{"formula": "VHfTaC3", "sg": "P3m1, trigonal", "xc": "rSCAN", "N(E) within ~0.4 eV of EF [states/eV per atom]": 0.355}
{"formula": "NbW3Co8", "sg": "P-4m2, tetragonal", "xc": "HSE06", "N(E) within ~0.4 eV of EF [states/eV per atom]": 0.449, "spin polarization around the Fermi energy [%]": -24.28, "largest atomic spin magnetic moment [μ_B]": 2.245, "energy relative to the composition-weighted average of NbCo2 and WCo2 in their Fd-3m forms [meV per atom]": -132.4}
{"formula": "PdF5", "sg": "C2/c", "case": "neutral F vacancy (site 2 of 3), 36-atom cell", "xc": "r2SCAN+rVV10", "N(E) within ~0.4 eV of EF [states/eV per atom]": 0.810}
{"formula": "HfSiO4", "sg": "I41/amd, tetragonal", "case": "Sn-for-Hf substitution (SnHf), 1 out of 6", "xc": "HSE06", "calculated largest energy gap near the Fermi level [eV]": 5.180, "calculated gap between the highest occupied and lowest unoccupied levels [eV]": 5.180, "lab value": "undoped HfSiO4 (amorphous): band gap = 6.0 eV"}
{"formula": "Sc3Ru2Au", "sg": "P4/mmm, tetragonal", "case": "neutral Sc vacancy (VSc) (13-fold site), pure-element reservoirs, 24-atom supercell", "xc": "r²SCAN", "remark": "doubtful", "defect formation energy [eV]": 3.73}
{"formula": "Y3ZnGa2", "sg": "P-3m1, trigonal", "case": "(10-10) face, film 12.9 angstroms in thickness", "xc": "LDA", "WF [eV]": 3.51}
{"formula": "Rb2TeO2F4", "sg": "I4/m, tetragonal", "case": "(101) face, film 5.1 angstroms in thickness", "xc": "PBEsol", "ionisation energy [eV]": 6.30}
{"formula": "Ba2Sr3InGa5", "sg": "P-6m2, hexagonal", "case": "Y-for-Sr substitution (YSr) (14-fold site), 1 out of 12", "xc": "HSE06", "substitutional energy [eV]": -0.05}
{"formula": "Ta4VMoC4", "sg": "P-1, triclinic", "case": "Zr-for-Ta substitution (Zr_{Ta}) (site 2 of 2), 1 out of 12", "xc": "N12", "N(E) within ~0.4 eV of EF [states/eV per atom]": 0.571}
{"formula": "HgInPSe", "sg": "R3m, rhombohedral", "xc": "r²SCAN", "remark": "doubtful: the gap is so narrow that the bands may be inverted", "electron effective mass [m_e]": 0.03}
{"formula": "AgCuCdGeSe4", "sg": "I-4, tetragonal", "case": "Au-for-Ag substitution (AuAg), 1 out of 4", "xc": "HSE06", "calculated largest energy gap near the Fermi level [eV]": 0.711, "calculated gap between the highest occupied and lowest unoccupied levels [eV]": 0.711}
{"formula": "H-phase Ti2AlN", "case": "Mo-for-Al substitution (MoAl), 1 out of 8", "xc": "r²SCAN", "N(E) within ~0.4 eV of EF [states/eV per atom]": 0.450}